DFT results

CHGNet 0.3.0 (machine-learned potential) run on VTiO4 [I-4m2], (100) facet, 5.7 Å slab finished: surface energy γ = 0.41 J/m²
r2SCAN run on TaZr2ScO8 [I-4] finished: calculated E_g = 4.07 eV
PBE+D3(BJ) run on In2SeS [Pm], sheet, 1-layer finished: electron affinity (EA) = 4.42 eV
GFN1-xTB (tight binding) run on NbW2MoS8 [Cm] finished: average DOS within approximately ±0.4 eV of the Fermi level = 0.296 states/eV per atom
PBE run on In2Al2N3P [Cm], O substituting for N (next to 2 Al), 1 in 12 finished: calculated gap between the highest occupied and lowest unoccupied levels = 0.000 eV
PBE+D3(BJ) run on tetradymite-type Sb2SeTe2, sheet, 1-layer finished: ionization potential = 4.88 eV
PBEsol run on Mg4SO3 [Pm-3m] finished: volume = 11.7 Å3/atom
PBE run on Ta2HfC3 [Immm] finished: lattice parameter a = 3.200 angstrom, b = 4.530 angstrom, c-axis lattice parameter = 9.604 angstrom, density = 13.75 g/cm^3, mean NN distance = 2.253 angstrom, smallest interatomic separation = 2.250 angstrom
PET-OMAD-S (machine-learned potential) run on Al3GaIn5Sb3As6 [P31m] finished: enthalpy of formation = -0.18 eV/atom
PBE+D3(BJ) run on BiSbO2Br2 [Imma] finished: incompressibility = 40 GPa
HSE03 run on AlBN2, (11-20) film, t_film ≈ 7 Å, surface ∥ parent {110}_cubic, outermost Al → As finished: calculated E_g = 3.09 eV
LDA run on Pt3SSe5 [Cm], P-on-Se substitution (P(Se)) (site 5 of 5), substitution level 1/15 finished: average DOS within approximately ±0.4 eV of the Fermi level = 0.252 states/eV per atom
PBEsol run on Pt2GeSi, (100) film, approximately 7 Å in thickness, {110}-oriented in the parent tetragonal frame, tin in place of the outermost germanium finished: average DOS within approximately ±0.2 eV of the Fermi level = 0.339 states/eV per atom
PET-OMat-S (machine-learned potential) run on NiPdSi4 [R-3m], neutral native Pd interstitial (Pd(i)), pure-element reservoirs, 24-atom supercell (remark: doubtful: it relaxed to a cell whose proportions differ from the given one's by over 8%) finished: E_form = 0.82 eV
r2SCAN run on Ti2CaSrO6 [I-42m], (100) facet, 10.9 Å slab finished: calculated direct band gap = 3.014 eV
r²SCAN+D3(BJ) run on WNbSe4 [Cm] finished: volume = 21.1 Å3/atom
Stillinger-Weber (force field) run on HgCd5S6 [Cm] finished: volume = 24.9 Å3/atom
HSE06@PBE run on WSeTe [P-3m1], sheet, 1 layer (remark: doubtful) finished: electron affinity (EA) = 2.84 eV
CHGNet 0.3.0 (machine-learned potential) run on H-lanthanum borate [P2_1/m], (010) facet, 7.7 Å slab finished: surface energy γ = 0.80 J/m²
PET-OMat-S (machine-learned potential) run on beta-brass (ZnCu), (110) facet, 8.2 Å slab finished: surface energy γ = 1.10 J/m²
PBE+D3(BJ) run on 1T-NbS2 [P-3m1], sheet, 1 layer finished: enthalpy of formation = -1.03 eV/atom
HSE06@PBE run on GaAlAs2 [Cm], (010) surface, 4.0 Å film finished: ionization potential = 5.82 eV
PBE run on SiGe [Pmma] finished: lattice parameter a = 3.965 angstrom, b = 3.974 angstrom, c-axis lattice parameter = 5.606 angstrom
r²SCAN+rVV10 run on 6R-tantalum disulfide, P-on-S substitution (P(S)) (site 4 of 4), substitution level 1/16 finished: average DOS within approximately ±0.4 eV of the Fermi level = 0.482 states/eV per atom
r²SCAN+D3(BJ) run on hafnon (hafnium silicate), neutral vacant Hf site (Vac(Hf)), 36-atom supercell finished: calculated width of the largest electronic gap close to E_F = 4.212 eV, calculated gap between the highest occupied and lowest unoccupied levels = 0.000 eV; vs lab value: undoped HfSiO4 (amorphous): band gap = 6.0 eV
r2SCAN run on InSn [C2/m], (010) facet, 8.4 Å slab finished: surface energy γ = 0.38 J/m²
AM05 run on Li4Au2SiSn [R3m], neutral vacant Sn site (Vac(Sn)), pure-element reservoirs, 32-atom supercell (remark: doubtful: it includes the strain energy of another functional's geometry) finished: E_form = 1.32 eV
TPSS run on Sn3Si5C4Ge4 [P3m1] finished: average DOS within approximately ±0.4 eV of the Fermi level = 0.157 states/eV per atom
SevenNet-l3i5 (machine-learned potential) run on L12-ordered PtFe3, (111) facet, 4.2 Å slab finished: surface energy γ = 1.11 J/m²
r²SCAN+rVV10 run on Sn2Au4K [I4/mcm], Na-on-K substitution (Na(K)), substitution level 1/4 finished: average DOS within approximately ±0.4 eV of the Fermi level = 0.336 states/eV per atom
PBEsol run on eta-Hf3N2 [R-3m], neutral vacant N site (Vac(N)), 35-atom host supercell, N-rich regime finished: E_form = 3.81 eV
SCAN run on MoWSeTe3 [Imm2] (remark: doubtful: it includes the strain energy of another functional's geometry) finished: enthalpy of formation = -0.23 eV/atom